Computed values

We ran DFT (PBEsol) on a neutral vacancy on the palladium sublattice (site 4 of 5) in Sc$_3$Pd$_{12}$Sn [No. 123] (32 atoms/cell) and found that its density of states within about 0.4 eV of the Fermi energy is 0.579 states/eV per atom.
When neutral oxygen at an interstitial site in SrZr$_2$Pt$_2$ [No. 139] (25 atoms/cell) is calculated with DFT (r2SCAN), the density of states within about 0.4 eV of the Fermi energy is 0.527 states/eV per atom.
When YAlGe [No. 139] is calculated with HISS, the density of states within about 0.4 eV of the Fermi energy is 0.339 states/eV per atom.
We ran DFT (r2SCAN) on an iron dopant on a cobalt site (3-fold site) in Co$_2$AgAl$_4$ [No. 160] (1-in-8 replacement) and found that its density of states within about 0.4 eV of the Fermi energy is 0.486 states/eV per atom, its spin polarisation near the Fermi level is -35.47 %, its total spin magnetic moment of the cell is 10.26 μ_B and its maximum atom-resolved spin moment is 2.904 μ_B.
When a palladium dopant on a copper site (13-fold site) in Ni$_2$Cu$_7$ [No. 189] (4.76% Pd doping) is calculated with DFT (PBEsol), the density of states within about 0.4 eV of the Fermi energy is 0.697 states/eV per atom.
We ran DFT (PBEsol) on a neutral zirconium antisite on the bismuth site in Hf$_3$Zr$_3$VBi$_2$ [No. 157] (27 atoms/cell) (remark: doubtful: the average over energy may be far from the value at the Fermi level itself, and can even change the other way) and found that its density of states within about 0.4 eV of the Fermi energy is 0.927 states/eV per atom.
We ran DFT (PBEsol) on a neutral cobalt antisite on the zirconium site in ScZrCoSi$_2$ [No. 12] (30 atoms/cell) and found that its density of states within about 0.4 eV of the Fermi energy is 0.667 states/eV per atom, its spin polarisation near the Fermi level is -2.69 %, its total spin magnetic moment of the cell is 0.628 μ_B and its maximum atom-resolved spin moment is 0.746 μ_B.
We ran hybrid DFT (HSE06) on TaSn$_2$ [No. 151] and found that its density of states within about 0.4 eV of the Fermi energy is 0.344 states/eV per atom.
We ran DFT (PBEsol) on CuAl$_4$ [No. 139] and found that its density of states within about 0.4 eV of the Fermi energy is 0.318 states/eV per atom.
We ran DFT (PBEsol) on a neutral As-on-Ca antisite in CaScAsO [Pmma] (32-atom cell) and found that its density of states within about 0.4 eV of the Fermi energy is 0.105 states/eV per atom.
We ran DFT (r2SCAN) on tin substituting for aluminum (Sn(Al)) in rhombohedral AlCoF6 [R-3] (1 in 4) (remark: doubtful: the run may have ended in a false, metastable or unconverged electronic or spin state) and found that its density of states within about 0.4 eV of the Fermi energy is 0.224 states/eV per atom, its spin polarisation near the Fermi level is -100 %, its total spin magnetic moment of the cell is 15 μ_B and its maximum atom-resolved spin moment is 3.148 μ_B.
When CoAu$_3$Al$_6$ [No. 156] is calculated with hybrid DFT (HSE06), the density of states within about 0.4 eV of the Fermi energy is 0.179 states/eV per atom.
We ran DFT-LDA on Y8Ag2Ga [C2/m] and found that its density of states within about 0.4 eV of the Fermi energy is 0.973 states/eV per atom.
When a tantalum dopant on a chromium site in FrCrN$_2$ [No. 227] (1-in-8 replacement) is calculated with rMS-RPBEl, the density of states within about 0.4 eV of the Fermi energy is 0.401 states/eV per atom.
We ran DFT (PBEsol) on an iridium dopant on a platinum site (site 2 of 2) in Ti$_2$MnFePt$_2$Ga$_2$ [No. 115] (1-in-8 replacement) and found that its density of states within about 0.4 eV of the Fermi energy is 0.397 states/eV per atom, its spin polarisation near the Fermi level is 27.10 %, its total spin magnetic moment of the cell is 3.079 μ_B and its maximum atom-resolved spin moment is 1.151 μ_B.
We ran DFT (r2SCAN) on a neutral Ti-on-Co antisite (site 1 of 3) in Ti2WCo9 [R3m] (36-atom cell) and found that its density of states within about 0.4 eV of the Fermi energy is 0.941 states/eV per atom.